{"compound": "aqueous [SrF(H2O)7]⁺", "system": "distorted square antiprismatic, singlet", "method": "ωB97M-V/SMD//B3LYP-D4 with no outer waters", "Sr-F bond order (Wiberg)": 0.06, "lowest Sr–O(H2O) WBI": 0.03, "largest Wiberg index between strontium and any aqua ligand": 0.05}